{"compound": "TiCuSn", "space_group": "I4/mmm", "method": "DFT (r2SCAN)", "V/N [A^3/atom]": 17.2}